DFT results

r²SCAN gives a Ga atom (bonded to 5 O; 3.81 Å from the defect) at interstitial H (charge +1; as a hydroxyl; nearest metals Ga at 2.4 Å, Ga at 2.7 Å, In at 2.7 Å, Zn at 2.8 Å and Ga at 2.9 Å) in amorphous multicomponent oxide with In, Ga and Zn cations in a mole ratio of 2:3:1 (remark: such values missed their lab check; a learned potential made the glass) a quadrupole coupling C_Q of ⁷¹Ga of -8.7 MHz and a field-gradient asymmetry η of 0.67.
scalar-relativistic MP2 gives a single gas-phase pair of neutral Fe and Mo atoms (lowest-energy electronic solution found, head-on encounter, energy as E_CM) (remark: not checked against measurements; less sure, as one determinant describes the pair poorly; far from CCSD(T), as second order isn't enough) a distance of closest approach (at 3 eV) of 1.374 Å, a distance of closest approach (at 10 eV) of 1.304 Å and a distance of closest approach (at 30 eV) of 1.183 Å.
transition-state theory on PBE0-D3(BJ) predicts that the gas-phase reaction Mg(OiPr)2 → Mg(OH)(OiPr) + propene (remark: not checked against measurements) has a log10 of the high-pressure rate constant in s⁻¹ (200 °C) of -14.9, a log10 of the high-pressure rate constant in s⁻¹ (300 °C) of -9.9 and a log10 of the high-pressure rate constant in s⁻¹ (400 °C) of -6.4.
PBEsol on HSE06 geometries gives a vacant indium site paired with the hydrogen interstitial in cubic indium(III) oxide (charge -1, spin 1/2, on the In site with 6 O at a mean 2.19 Å, about C1 symmetry, nucleus: In with 6 O at 2.09 to 2.21 Å, 2.18 Å from the atom with the most spin) (remark: this charge is never the stable one; the isotropic part lacks core polarization) an isotropic ¹¹⁵In hyperfine coupling a of -116 MHz and an axial ¹¹⁵In hyperfine coupling b (A∥ = a + 2b) of -2.46 MHz.
RPBE ΔSCF on r2SCAN+rVV10 geometries gives a Sn atom (bonded to 4 N, and to 2 Rh of the surface) of intact adsorbed Sn(NMe2)4 on bare (111)-oriented rhodium surface (adsorbed at an areal density of 1.01/nm²) (remark: its lab check passed, but had no case like this; partly dissociated, with a bond stretched by over 18%; its calibration, in a metal, may not carry over; at best metastable, as a reacted form is lower) a core-level Sn 3d5/2 binding energy (from the Fermi level, calibrated to one measured line) of 485.05 eV.
HSE gives an N DB with two Si back bonds near the Si4O5N2/(001) Si interface (3.7 Å into the amorphous Si4O5N2 from interface 2, E_F at the VBM of Si, vs. H2 molecules) (remark: one site in one model; not checked against measurements) a formation energy from the H-passivated site (charge 0) of 2.88 eV and a formation energy from the H-passivated site (charge -1) of 2.84 eV.
rev-vdW-DF2//r2SCAN+rVV10 predicts that the reaction AsH2C(CH3)3(g) → AsHC(CH3)3* + H* (dissociative adsorption; AsHC(CH3)3 goes to the Si atom and H to the Ge atom) at neighbouring atoms of two dimers in one row (bare Si and bare Ge) on clean silicon (001) surface with a 2×1 reconstruction (cell cross-section 2.36 nm² parallel to the surface) (remark: not checked against measurements) has an adsorption energy before reaction (negative if bound) of -1.27 eV.
optB86b-vdW on r2SCAN geometries gives a tantalum-for-copper substitution in CuAl2 (copper dialuminide) (I4/mcm, #140) (remark: not checked against measurements) a solution energy (against bulk Ta and bulk Cu) of 1.88 eV.
LC-ωPBE-D3(BJ)/SMD//B3LYP-D4 gives the wet-etch step in which HF and H3O⁺ in water jointly break the Ge-Si bond of the SiGe cluster model GeH2(SiH3)-SiH3 (microsolvated by 3 additional H2O, c(preassociated etchant) = 1 mol/L, direct path without an adduct) (remark: this method missed its lab check; the change with temperature is unreliable; ωB97M-V's barriers for Ge and SiGe are far above those from measured etch rates) a log10 of the Eyring rate per bond in s⁻¹ (80 °C, 1 mol/L of preassociated etchant) of -27.0.
HSE06 on r2SCAN+rVV10 geometries gives a free-standing (001) film of 6 cation layers cut from tetragonal (P42/nmc) Hf0.5Zr0.5O2 (indexed on a 3.6 × 3.6 × 5.2 Å cell, Hf and Zr in alternate planes, with 1 × (O added as a peroxide) on each face per 26 Å² cell) (remark: not checked against measurements; the k-mesh can miss a band edge) an ionisation energy (mean of both faces) of 8.25 eV, an electron affinity (mean of both faces) of 2.92 eV and a calculated band gap (counting any surface states) of 5.34 eV.
r²SCAN gives the (20-25) twin interface in WC-type MoP (remark: not checked against measurements; a lower structure may exist; may depend on the cell's size) a grain boundary energy of 1.671 J/m² and an excess volume per area of 0.28 Å.
PBEsol ΔSCF on r2SCAN+rVV10 geometries gives a surface Ru atom (bonded to H and 9 Ru, and to 2 C of the adsorbate; 0.1 Å above the adsorbate-free surface's top heavy atom) beside intact adsorbed acetylacetone (enol) on bare (0001)-oriented ruthenium surface (adsorbed at an areal density of 0.99/nm²) (remark: its lab check passed, but had no case like this) a core-level Ru 3d5/2 binding energy (from the Fermi level, calibrated to one measured line) of 279.74 eV and a core-level Ru 3d5/2 binding-energy shift (relative to the substrate's own line) of -0.25 eV.
RPBE gives the Al adatom on Al/Y-terminated D019 Al3Y(0001) (ideal, unreconstructed surface) (remark: not checked against measurements; this ideal face wouldn't be stable in equilibrium) an effective formation energy (against the bulk, stoichiometric crystal at 300 °C) of -0.48 eV.
LAK + Landauer transport predicts that C at the asymmetric 61.9° grain boundary (1 -5 5)/(-7 -1 1) (Σ17) in bcc Mo (lowest-energy configuration found, 5.64 solute atoms/nm²) (remark: the same calculation in r2SCAN missed its lab check on pure metals' clean boundaries; a lower structure may exist) has a specific resistance added to the clean boundary's of 0.357 fΩ m², a specific resistance of 1.38 fΩ m², a mean electron reflection probability (incident from the (1 -5 5) grain) of 60.5 %, a mean electron reflection probability (incident from the (-7 -1 1) grain) of 62.8 % and a Landauer conductance per area of 0.4463 ×10¹⁵ S/m².
r2SCAN+rVV10 gives H-doped 180° (100) domain wall (H on the O site) in the polar orthorhombic Pca2_1 phase of HfO2 (with the tetragonal pattern reversed and the polar layers in register, charge +1, defect at (0.25, 0.75, 0.25) of the non-polar parent's cell, 3-fold O site, one defect per 51 Å² of wall) (remark: not checked against measurements; the wall slides freely from some places; uncorrected for its images' field, which can attract the wall) a binding energy to the wall (positive if they attract) of 0.411 eV.
optB88-vdW//rev-vdW-DF2 predicts that SiHF3* on Ni/Si-terminated NiSi(111) (remark: the same calculation in rev-vdW-DF2 missed its lab check) has an adsorption energy (negative if bound) of -0.31 eV and a formation energy (against HF(g), SiH4(g) and H2(g)) of -4.38 eV.